## triclinic C8H7IO2Ru (P-1)
r2SCAN+rVV10 results
ruthenium electric field gradient (Vzz): 10.6 ×10²¹ V/m²
ηQ(Ru): 0.66
absolute value of the nuclear quadrupole coupling constant of ruthenium: 118 MHz
highest nuclear quadrupole resonance frequency of ruthenium: 33.2 MHz
iodine electric field gradient (Vzz): 67.6 ×10²¹ V/m²
ηQ(I): 0.05

## orthorhombic Ti4AgBi (Cmmm)
DFT-r2SCAN results
silver electric field gradient (Vzz): -14.6 ×10²¹ V/m²
ηQ(Ag): 0.07
bismuth electric field gradient (Vzz): -15.7 ×10²¹ V/m²
ηQ(Bi): 0.02
absolute value of the nuclear quadrupole coupling constant of bismuth: 160 MHz
highest nuclear quadrupole resonance frequency of bismuth: 26.7 MHz

## orthorhombic Bi2SnS4 (Pnma)
r2SCAN+rVV10 results
tin electric field gradient (Vzz): -11.8 ×10²¹ V/m²
ηQ(Sn): 0.01

## orthorhombic Fr2CuCrS4 (Fddd)
r2SCAN+rVV10 results
chromium electric field gradient (Vzz): -1.34 ×10²¹ V/m²
ηQ(Cr): 0.34
absolute value of the nuclear quadrupole coupling constant of chromium: 4.86 MHz
highest nuclear quadrupole resonance frequency of chromium: 2.48 MHz
sulfur electric field gradient (Vzz): -5.17 ×10²¹ V/m²
ηQ(S): 0.21

## cubic ScWCr4 (F-43m)
DFT-r2SCAN results
scandium electric field gradient (Vzz): 0.00 ×10²¹ V/m²
tungsten electric field gradient (Vzz): 0.00 ×10²¹ V/m²
chromium electric field gradient (Vzz): -2.13 ×10²¹ V/m²
ηQ(Cr): 0.00
absolute value of the nuclear quadrupole coupling constant of chromium: 7.72 MHz
highest nuclear quadrupole resonance frequency of chromium: 3.86 MHz

## orthorhombic WCoIr2 (Amm2)
DFT-r2SCAN results
cobalt electric field gradient (Vzz): -2.27 ×10²¹ V/m²
ηQ(Co): 0.46
absolute value of the nuclear quadrupole coupling constant of cobalt: 23.1 MHz
highest nuclear quadrupole resonance frequency of cobalt: 4.84 MHz

## tetragonal Mn2Rh4GaAl (P4/mmm)
DFT-r2SCAN results
rhodium electric field gradient (Vzz): 0.52 ×10²¹ V/m²
ηQ(Rh): 0.57
gallium electric field gradient (Vzz): 0.40 ×10²¹ V/m²
ηQ(Ga): 0.18
absolute value of the nuclear quadrupole coupling constant of gallium: 1.66 MHz
highest nuclear quadrupole resonance frequency of gallium: 0.835 MHz

## triclinic C16H11NO (P-1)
r2SCAN+rVV10 results
oxygen electric field gradient (Vzz): 16.1 ×10²¹ V/m²
ηQ(O): 1
absolute value of the nuclear quadrupole coupling constant of oxygen: 9.96 MHz
highest nuclear quadrupole resonance frequency of oxygen: 2.64 MHz
nitrogen electric field gradient (Vzz): -8.78 ×10²¹ V/m²
ηQ(N): 0.18

## Cs2SiSeS2 (C2/m)
r2SCAN+rVV10 results
silicon electric field gradient (Vzz): -3.29 ×10²¹ V/m²
ηQ(Si): 0.77
selenium electric field gradient (Vzz): 28.7 ×10²¹ V/m²
ηQ(Se): 0.18

## tetragonal La2ZnN2 (I4/mmm)
DFT-r2SCAN results
lanthanum electric field gradient (Vzz): 10.1 ×10²¹ V/m²
ηQ(La): 0.00
absolute value of the nuclear quadrupole coupling constant of lanthanum: 50.1 MHz
highest nuclear quadrupole resonance frequency of lanthanum: 10.7 MHz
zinc electric field gradient (Vzz): -8.98 ×10²¹ V/m²
ηQ(Zn): 0.00

## Na2PdBr5 (Cmcm)
r2SCAN+rVV10 results
sodium electric field gradient (Vzz): 0.74 ×10²¹ V/m²
ηQ(Na): 0.04
absolute value of the nuclear quadrupole coupling constant of sodium: 1.87 MHz
highest nuclear quadrupole resonance frequency of sodium: 0.937 MHz

## orthorhombic Mg3Rh2P2 (Pbcm)
DFT-r2SCAN results
rhodium electric field gradient (Vzz): 8.32 ×10²¹ V/m²
ηQ(Rh): 0.80

## tetragonal V2Mo (I4/mmm)
DFT-r2SCAN results
vanadium electric field gradient (Vzz): -0.22 ×10²¹ V/m²
ηQ(V): 0.00
absolute value of the nuclear quadrupole coupling constant of vanadium: 0.272 MHz
highest nuclear quadrupole resonance frequency of vanadium: 0.058 MHz
molybdenum electric field gradient (Vzz): -0.64 ×10²¹ V/m²
ηQ(Mo): 0.00

## tetragonal PdAg5Au4 (P4/mmm)
DFT-r2SCAN results
palladium electric field gradient (Vzz): 0.90 ×10²¹ V/m²
ηQ(Pd): 0.00
absolute value of the nuclear quadrupole coupling constant of palladium: 14.3 MHz
highest nuclear quadrupole resonance frequency of palladium: 4.29 MHz

## tetragonal BaZn2SnGe (I4mm)
DFT-r2SCAN results
barium electric field gradient (Vzz): 4.26 ×10²¹ V/m²
ηQ(Ba): 0.00
absolute value of the nuclear quadrupole coupling constant of barium: 24.3 MHz
highest nuclear quadrupole resonance frequency of barium: 12.2 MHz
zinc electric field gradient (Vzz): -1.89 ×10²¹ V/m²
ηQ(Zn): 0.11

## Sr2ZnMoO6 (Fm-3m)
DFT-r2SCAN results
strontium electric field gradient (Vzz): 0.00 ×10²¹ V/m²
zinc electric field gradient (Vzz): 0.00 ×10²¹ V/m²
molybdenum electric field gradient (Vzz): 0.00 ×10²¹ V/m²
oxygen electric field gradient (Vzz): 1.90 ×10²¹ V/m²
ηQ(O): 0.00
absolute value of the nuclear quadrupole coupling constant of oxygen: 1.17 MHz